Computed values

| crystal | symmetry | case | theory | remark | result |
|---|---|---|---|---|---|
| rhombohedral Zn₆CuPtBa₂ | R-3m, no. 166 | cadmium substitutional on zinc (Cd_Zn), 1 in 18 | DFT (r2SCAN) | - | DOS near E_F (about ±0.4 eV) 0.481 states/eV per atom |
| tetragonal AgHfGe₂(100) surface | P4/nmm, no. 129 | 5.8 Å film | r2SCAN+SOC | doubtful: it includes the strain energy of another functional's geometry | specific surface energy 1.57 J/m2 |
| hexagonal ZrO | P-62m, no. 189 | silver substitutional on zirconium (Ag_Zr) (6-fold site), 1 in 18 | DFT (r2SCAN) | - | energy of substitution 4.92 eV |
| orthorhombic Cu₂AgPS₄ | Pmn2₁, no. 31 | tin substitutional on copper (Sn_Cu), 1 in 8 | revPBE0 | - | computed E_gap (HOMO-LUMO) 1.458 eV; net magnetic moment of the simulation cell (spin only) 1 μB; highest spin magnetic moment among all atomic sites 0.223 μB |
| tetragonal WMoZr₈Ge₆ | I-42m, no. 121 | - | hybrid DFT (HSE06) | - | DOS near E_F (about ±0.4 eV) 0.397 states/eV per atom; mixing energy relative to Zr₄MoGe₃ and Zr₄WGe₃ in the I4/mcm structure -0.296 meV/atom |
| rhombohedral Cu₃Ni₂Mg(0001) surface | R-3m, no. 166 | 6.3 Å film | r2SCAN+rVV10 | - | specific surface energy 1.48 J/m2 |
| AgCu | P21/m | (001) surface, 12.0 Å film | DFT (r2SCAN) | - | DOS near E_F (about ±0.2 eV) 0.286 states/eV per atom |
| hexagonal HgP₂ | P6₃/mmc, no. 194 | - | DFT (PBEsol) | without LO-TO splitting | highest optical phonon frequency at Γ 532 1/cm |
| tetragonal Cu₃RhMg₄ | P4/mmm, no. 123 | - | DFT (LDA) | - | DOS near E_F (about ±0.4 eV) 0.397 states/eV per atom |
| hexagonal Sn₃Mg₆Sr₂ | P-62m, no. 189 | - | hybrid DFT (HSE06) | - | computed E_gap 0.00 eV |
| Ni8InSn2 | Immm | (001) surface, 16.4 Å film | OFR2 | - | DOS near E_F (about ±0.2 eV) 0.945 states/eV per atom |
| RhPdNi2Ge2 | P4mm | neutral Ge vacancy (next to 4 Ni, 1 Pd and 4 Rh), 24-atom cell, from the pure elements | hybrid DFT (HSE06) | doubtful: it includes the strain energy of another functional's geometry | defect formation energy 4.30 eV |
| orthorhombic Cu₃Sr₂O₅ | Cmmm, no. 65 | - | BLYP | - | DOS near E_F (about ±0.4 eV) 0.269 states/eV per atom |
| tetragonal TiFe₄Si₃ | P4/mmm, no. 123 | antimony substitutional on silicon (Sb_Si) (site 3 of 3), 1 in 12 | DFT (PBEsol) | - | energy of substitution 3.40 eV |
| trigonal Pt₄S₃Te₅ | P3m1, no. 156 | selenium substitutional on tellurium (Se_Te) (site 2 of 5), 1 in 20 | optB88-vdW | doubtful: it includes the strain energy of another functional's geometry | energy of substitution -0.13 eV |
| SrY2S3 | P-3m1 | (11-20) surface, 4.0 Å film | r2SCAN+SOC | doubtful: it includes the strain energy of another functional's geometry | specific surface energy 1.01 J/m2 |
| Th7Te12 | P-6 | - | DFT (r2SCAN) | - | a-axis lattice constant 12.57 Å; c-axis lattice parameter 4.384 Å |
| monoclinic TlKS₃ | Cc, no. 9 | tellurium substitutional on sulfur (Te_S) (next to 2 S), 1 in 18 | DFT (LDA) | doubtful: it includes the strain energy of another functional's geometry | energy of substitution 0.22 eV |
| rhombohedral In₇Mg₂Ba₃ | R-3m, no. 166 | - | DFT (PBEsol) | - | bulk modulus B_0 39 GPa |
| triclinic Sc₅GeSe₅ | P-1, no. 2 | neutral selenium vacancy (V_Se) (site 1 of 3), 33-atom cell | DFT (PBEsol) | doubtful: it relaxed to a cell whose proportions differ from the given one's by over 8% | DOS near E_F (about ±0.4 eV) 0.387 states/eV per atom |
| rhombohedral CrScSr₃O₆ | R-3c, no. 167 | barium substitutional on strontium (Ba_Sr), 8.33% Ba | hybrid DFT (HSE06) | not the ground state | computed widest DOS gap near the Fermi level E_F 4.059 eV; computed E_gap (HOMO-LUMO) 4.059 eV; net magnetic moment of the simulation cell (spin only) 12 μB; highest spin magnetic moment among all atomic sites 2.559 μB |
| tetragonal Al₄NiY₂Si₂ | I4/mmm, no. 139 | - | vdW-DF-C09 | - | DOS near E_F (about ±0.4 eV) 0.330 states/eV per atom |
| rhombohedral Al₂Ag₄Mg(0001) surface | R-3m, no. 166 | 20.8 Å film | hybrid DFT (HSE06) | - | DOS near E_F (about ±0.2 eV) 0.231 states/eV per atom |
| pyrite-type PbO₂ | - | cobalt substitutional on lead (Co_Pb), 1 in 8 | HSE03 | doubtful | net magnetic moment of the simulation cell (spin only) 1 μB; highest spin magnetic moment among all atomic sites 1.157 μB |
| Ti5InGa2 | I4/mcm | neutral Ga vacancy, 32-atom cell | mTASK | - | DOS near E_F (about ±0.4 eV) 0.913 states/eV per atom |
| orthorhombic WHfSi | Pnma, no. 62 | chromium substitutional on tungsten (Cr_W), 1 in 8 | DFT (r2SCAN) | - | a-axis lattice constant 6.879 Å; cell length b 3.496 Å; c-axis lattice parameter 8.117 Å; average bond length at the dopant site (6 nearest neighbors) 2.568 Å; ΔV_atom/V_atom -1.038 % |
| monoclinic GaIn₂Bi₂SbSe₉ | Cm, no. 8 | - | r2SCAN+D3(BJ) | - | electron effective mass m* 0.19 mₑ |
| Li3SrTa4O12 | Im-3 | Au substituting for Li, 1 in 6 | r2SCAN-L | doubtful: it includes the strain energy of another functional's geometry | energy of substitution 5.15 eV |
| tetragonal Pt₅Fe₄(110) surface | I4/mmm, no. 139 | 11.4 Å film | DFT (PBEsol) | - | WF 4.99 eV |
| Li3ClI2 | Imm2 | neutral Ar interstitial, 30-atom cell, from the pure elements | hybrid DFT (HSE06) | - | defect formation energy 1.04 eV |
| InGaSSe | P3m1 | sheet, 1 layer | rVV10 | doubtful | EA 5.04 eV |
| MnNi5 | Cmmm | (100) surface, 7.0 Å film | hybrid DFT (HSE06) | doubtful: it includes the strain energy of another functional's geometry | specific surface energy 1.77 J/m2 |